isolated neutral Ag–Tl atom pair, lowest of the calculated electronic states
functional: scalar-relativistic r2SCAN
highest occupied orbital eigenvalue εH at 0.9 Å: -6.30 eV
highest occupied orbital eigenvalue εH at 1 Å: -6.38 eV
highest occupied orbital eigenvalue εH at 1.1 Å: -5.50 eV
highest occupied orbital eigenvalue εH at 1.2 Å: -5.57 eV
highest occupied orbital eigenvalue εH at 1.3 Å: -4.76 eV
highest occupied orbital eigenvalue εH at 1.4 Å: -4.35 eV

single Al adatom on Si(111), with one CH3 on each top Si atom, no reaction with the surface
functional: GGA-PBEsol
remark: the same calculation in r2SCAN+rVV10 missed its lab check
binding energy relative to the free atom (positive = bound): 0.26 eV

pristine (0001) facet of α-phase Al2O3, Si atom (in Cl2HSi; bonded to H and 2 Cl, and to O of the surface) of reacted SiHCl3 (split into Cl2HSi (on Al and O) and Cl (on Al)), 0.73 nm⁻² coverage
functional: PBEsol ΔSCF on r2SCAN+rVV10 geometries
remark: its lab check passed, but had no case like this; other products may be lower
binding energy Eb of the silicon 2p3/2 level with respect to the vacuum level of the surface without adsorbates (calibrated to one measured line): 108.28 eV

reaction Ru(dmpd)2* + O* → Ru(dmpd)* + CH3C(CH2)CHC(CH2)(CH3)O* on Ru(10-15), dmpd: 2,4-dimethylpentadienyl
functional: RPBE//rev-vdW-DF2
remark: a much lower path may exist; only an estimate, as no saddle converged
ETS − EIS, with the reactants adsorbed separately as the initial state: 2.20 eV

monoclinic HfO2 in P21/c, vacancy-Al pair (Vac_O–Al_Hf), charge +2, spin 1/2, on the O site with 3 Hf at a mean 2.08 Å, about C1 symmetry, nucleus: O with 3 Hf at 2.02 to 2.21 Å, 2.56 Å from the atom with the most spin
functional: PBEsol on HSE06 geometries
isotropic part of the ¹⁷O hyperfine tensor: -11.8 MHz
anisotropic part b of the ¹⁷O hyperfine interaction (A∥ = a_iso + 2b): -12.8 MHz
nuclear quadrupole coupling constant of ¹⁷O: -1.43 MHz
net unpaired spin inside the atomic Voronoi polyhedron: 0.079 electrons

reaction Al(CH3)3Cl* + TiCpCl2* → Ti(CH3)CpCl2* + Al(CH3)2Cl* on Al-terminated Al3Ti(110)
functional: harmonic transition-state theory on RPBE//rev-vdW-DF2
remark: an adsorbate has partly split; only an estimate, as no saddle converged
log₁₀(k_−1/s⁻¹), reverse step, per site with θ = 1 for each reacting adsorbate, T = 300 °C: 12.4

FeBr(CO)3(g) dissociating to FeBr(CO)2(g) and CO(g)
functional: B2GP-PLYP-D3(BJ)//ωB97X-D3(BJ)
remark: not checked against measurements; a ground state's spin is unsure; spin-contaminated
bond dissociation energy at 0 K: 1.48 eV

amorphous In-Ga-Zn oxide (In:Ga:Zn = 4:1:1), Ga atom (bonded to 5 O; to 6 O without the defect; 3.56 Å from the defect) at interstitial H (charge -1; as H on metal; nearest metals In at 1.8 Å, In at 2.5 Å, In at 2.9 Å, Zn at 3.3 Å and Zn at 3.5 Å)
functional: r²SCAN
remark: not checked against measurements; a learned potential made the glass; usually not the lowest form at this charge; includes a lasting rearrangement of the glass; without the cell's charged background, about 0.2 eV higher per unit of positive charge; with the core hole its sign may differ
ΔEB(Ga 1s, initial state) with respect to the pristine-film Ga average: -0.03 eV
initial-state Ga 1s core-level binding energy shift relative to the same atom in the defect-free structure: 0.11 eV

reaction Ni(iPr-dad)* → Ni* + iPr-dad* on Ni/Si-terminated NiSi(111), iPr-dad: 1,4-diisopropyl-1,4-diazabutadiene
functional: harmonic transition-state theory on RPBE//rev-vdW-DF2
remark: the barrier may be too low, as DFT didn't follow the whole path; the barrier may be far too high, as the path may not begin at the reactant's lowest pose
log10(kf/s⁻¹) at 200 °C: 5.0
log10(kf/s⁻¹) at 300 °C: 6.4
log10(kf/s⁻¹) at 400 °C: 7.4

O2 adsorbed on a freestanding MoS2 monolayer with one S vacancy per 16 top-layer S sites, intact molecule, surface coverage 0.72 nm^-2
functional: r2SCAN+rVV10
shortest O(adsorbate)-Mo(surface) bond length: 2.04 Å
largest Δd(O-O) on adsorption: 0.214 Å

transition state in the aqueous cleavage of the Si-C bond of SiF3-CH3 (a cluster model of a low-k organosilicate) by HF, no further explicit waters, etchant at 1 mol/L, direct path with no adduct; at this point: Si-F forms, Si-C breaks and H transfer
functional: ωB97M-V/SMD//B3LYP-D4
Wiberg bond index of the Si–C bond to the leaving group: 0.56
charge of the central Si in Knizia's intrinsic atomic orbital scheme: 2.06 e
IAO partial charge of the leaving carbon atom: -0.94 e
Wiberg index for the partially formed Si-F bond: 0.35

surface reaction CCHCHCHCHC_ads → CCHCHCCHC_ads + H_ads on single-crystal Rh(111)
functional: harmonic transition-state theory on optB88-vdW//rev-vdW-DF2
remark: the same calculation in rev-vdW-DF2 missed its lab check on barriers
log10(kf/s⁻¹) at 200 °C: 5.6
log10(kf/s⁻¹) at 300 °C: 7.1
log10(kf/s⁻¹) at 400 °C: 8.1
log₁₀(k_−1/s⁻¹), reverse step, per site with θ = 1 for each reacting adsorbate, T = 300 °C: 8.0

N on O's site in amorphous In-Ga oxide (In:Ga = 1:2), at an O site originally bonded to Ga at 1.85 Å, In at 2.12 Å, In at 2.19 Å, Ga at 2.21 Å
functional: HSE06 (relaxed in HSE06)
remark: a learned potential made the glass; not checked against measurements, and a related check on crystals missed; one site in one model
reaction energy ΔE for V_O (charge 0) + ½N2 → filled site (charge -1) with EF at the conduction band minimum (negative if favourable): -0.97 eV
reaction energy ΔE for V_O (charge +2) + ½N2 → filled site (charge -1) with EF at the conduction band minimum (negative if favourable): -1.89 eV

wurtzite Al0.75Sc0.25N with Ca on 18.8% of the cation sites and compensating vacancies on 6.25% of the N sites, stress-free, one quasi-random Al27Sc12Ca9N45 cell
functional: r2SCAN+rVV10
Q_Bader(Al), mean: 2.47 e
Q_Bader(Ca), mean: 1.43 e
Q_Bader(Sc), mean: 1.88 e
Q_Bader(N), mean: -2.27 e

O-site N in amorphous Ga-Zn mixed oxide ([Ga]:[Zn] = 1:1), O site originally coordinated by Ga (1.80 Å) and two Zn (1.85 and 1.96 Å)
functional: HSE06 (relaxed in HSE06)
remark: a learned potential made the glass; not checked against measurements, and a related check on crystals missed; one site in one model
effective U of the defect: 0.45 eV

dipolar dissociation (DD) channel e⁻ + NbO(OH)2 → O⁻ + [Nb(OH)2]⁺ + e⁻ (gas phase)
functional: CCSD(T)//ωB97X-D3(BJ)
remark: not checked against measurements; some of this molecule's thresholds have a large triples correction
thermochemical threshold Eth(0 K): 13.15 eV

hydroxylated monoclinic ZrO2(-111), with 4.5 bridging OH per nm², surface Zr atom (bonded to 6 O, and to O of the adsorbate; 1.8 Å below the adsorbate-free surface's top heavy atom) beside the adsorbed product of the step OH* + MeSO3H → O3SMe* + H2O, coverage 0.75 per nm²
functional: HSE06 ΔSCF on r2SCAN+rVV10 geometries
remark: its lab check passed, but had no case like this; its calibration, in a metal, may not carry over; the product may have lower forms; less sure for a transition metal in a compound
binding energy Eb of the zirconium 3d5/2 level with respect to the vacuum level of the surface without adsorbates (calibrated to one measured line): 186.38 eV

lone rhodium adatom on suspended monolayer 1H-MoS2 with one oxygen dopant replacing an S atom of the upper face
functional: HSE06+rVV10 on r2SCAN+rVV10 geometries
remark: the same calculation in r2SCAN+rVV10 missed its lab check
depth of the deepest binding site below the free-atom energy (positive if bound): 2.62 eV
saddle-point energy for passing through, measured from the free-atom limit: 0.99 eV
relative energy of the deepest site (zero: adatom on pristine sheet): 0.02 eV
energy difference between the penetration transition state and an adatom on the pristine sheet, positive if the transition state is higher: 3.63 eV

surface reaction SiClN(C(CH3)(NCH(CH3)2))(CH(CH3)2)(ads) → iPr-amd(ads) + SiCl(ads) on NiSi2(111) with Si termination, iPr-amd: N,N'-diisopropylacetamidinate
functional: rev-vdW-DF2
remark: this method missed its lab check; the barrier may be too low, as DFT didn't follow the whole path
activation energy (Ea) relative to the adsorbed reactant state: 0.72 eV

Al(CH3CH(CH2)CH3)F2 adsorbed on Al/Ni-terminated NiAl(110)
functional: rev-vdW-DF2
shortest adsorbate-to-substrate Al–Ni bond distance: 2.37 Å
minimum Al-Al bond length between adsorbate and surface: 2.88 Å
shortest adsorbate-to-substrate F–Al bond distance: 1.91 Å
Al-C bond length of the adsorbed species: 1.96 Å
max. C-C bond length (adsorbate): 1.54 Å
maximum Al–F bond distance in the adsorbate: 1.83 Å

clean (110) surface of molybdenum, C atom (in C2H5N; bonded to 2 H and N, and to 3 Mo of the surface) of the adsorbed product of the step NMe2* → MeN=CH2* + H* (earlier: NMe2 is adsorbed alone), 0.89 nm⁻² coverage
functional: PBEsol ΔSCF on r2SCAN+rVV10 geometries
remark: not checked against measurements; the product may have lower forms
core-level C 1s binding-energy shift (relative to C bonded to 3 H and N in gaseous HNMe2, after adding the adsorbate-free surface's work function): -1.62 eV

3R-stacked bilayer MoSe2 (AbA BcB), compressed along the stacking direction at 8 GPa, stacking written bottom first, anions in caps
functional: rev-vdW-DF2 with spin-orbit coupling
remark: not checked against measurements
VBM at Γ relative to the vacuum level above: -4.891 eV
layer 1 contribution to the VBM (layers counted from the bottom): 46 %
layer 2 contribution to the VBM (layers counted from the bottom): 54 %
CBM at 0.56 of Γ→K vs. vacuum (top surface): -4.242 eV
CBM weight on layer 1 from the bottom: 66 %
CBM weight on layer 2 from the bottom: 34 %

diamond-cubic Ge in Fd-3m, Mn diffusing interstitially, path: the lowest for long-range travel, charge +2
functional: r²SCAN
remark: this method missed its lab check
Em(ΔV/V0 = -1.5%, hydrostatic strain): 0.530 eV
Em(ΔV/V0 = +1.5%, hydrostatic strain): 0.465 eV
minimum hopping barrier among orientations at ε_biaxial = -2% in the (001) plane: 0.553 eV
minimum hopping barrier among orientations at ε_biaxial = +2% in the (001) plane: 0.440 eV
migration energy at -1% strain under uniaxial stress along [110], most favorable orientation: 0.506 eV
migration energy at +1% strain under uniaxial stress along [110], most favorable orientation: 0.479 eV

wurtzite AlN, substitutional Na impurity at the Al site, q = -2, n_def = 1 × 10²⁰ cm⁻³, no scattering by free carriers
functional: HSE06 (partly with r2SCAN force constants) + T-matrix and Boltzmann transport
remark: the same calculation in r2SCAN missed its lab check on dopants that give free carriers; the defect's scattering is probably a little low
average defect scattering rate of 2 THz phonons from the force-constant difference alone: 0.53 ns⁻¹
average defect scattering rate of 3 THz phonons from the force-constant difference alone: 3.1 ns⁻¹
average defect scattering rate of 4 THz phonons from the force-constant difference alone: 16 ns⁻¹
average defect scattering rate of 6 THz phonons from the force-constant difference alone: 190 ns⁻¹
average defect scattering rate of 8 THz phonons from the force-constant difference alone: 120 ns⁻¹
average defect scattering rate of 12 THz phonons from the force-constant difference alone: 120 ns⁻¹

gas-phase dissociation (CF3CO)2O⁺ → CF3C(O)OCO⁺ (as loosely held pieces) + CF3, parent molecule: trifluoroacetic anhydride
functional: ωB97M-V//ωB97X-D3(BJ)
remark: not checked against measurements
E_diss at 0 K: -0.03 eV

gaseous SbS, name: antimony monosulfide
functional: ωB97M-V//ωB97X-D3(BJ)
energy of the relaxed cation relative to the cation at the neutral geometry: -0.06 eV
ΔE_relax (anion, neutral geometry → anion geometry): -0.14 eV

gaseous Sn(NMe2)4, name: tetrakis(dimethylamido)tin (TDMASn)
functional: ωB97X-D3(BJ)
centre-to-ligand Sn–N distance: 2.011 Å
smallest angle subtended at tin by two bonded nitrogen atoms: 105 degrees
largest N–Sn–N bond angle: 118 degrees

gas-phase dissociative ionization e⁻ + BMe2Br → BMe2 + Br⁺ + 2 e⁻
functional: CCSD(T)//ωB97X-D3(BJ)
remark: not checked against measurements
thermochemical threshold Eth(0 K): 16.21 eV

amorphous Ga-Zn oxide (Ga:Zn = 5:1), Ga atom (bonded to 4 O at 1.82 to 1.97 Å), defect-free, quenched sample 1
functional: HSE06 on r2SCAN geometries
remark: such values missed their lab check; a learned potential made the glass
⁷¹Ga quadrupole coupling C_Q (eQV_zz/h): 22.1 MHz

zincblende GaAs in F-43m, substitutional C impurity at the Ga site
functional: DD-RSH-CAM
C–As nearest-neighbour bond length for charge +1: 2.11 Å
Δr(C) from the lattice site, q = +1: 0.04 Å
C–As nearest-neighbour bond length for charge 0: 2.12 Å
Δr(C) from the lattice site, q = 0: 0.02 Å
C–As nearest-neighbour bond length for charge -1: 2.13 Å
Δr(C) from the lattice site, q = -1: 0.05 Å

a-In-Ga-O (cation ratio In:Ga = 3:1), Ga atom (bonded to 5 O; 3.11 Å from the defect) at an O vacancy holding one H (charge +1; as H on metal; the missing O was bonded to 3 In and 1 Ga; nearest metals Ga at 1.7 Å, In at 2.2 Å, In at 2.5 Å, Ga at 3.3 Å and In at 3.4 Å)
functional: r²SCAN
remark: such values missed their lab check; a learned potential made the glass; the sign means little, as η is near 1
⁷¹Ga quadrupole coupling C_Q (eQV_zz/h): -12.9 MHz
asymmetry parameter of the nuclear quadrupole interaction: 0.91

isolated neutral Zn–As atom pair, lowest electronic state found, interaction energy divided by the bare nuclear Coulomb repulsion
functional: scalar-relativistic r2SCAN
remark: not checked against measurements
Coulomb screening factor for atoms 2 Å apart: 4.84e-05
Coulomb screening factor for atoms 2.2 Å apart: -3.28e-05
Coulomb screening factor for atoms 2.4 Å apart: -7.91e-05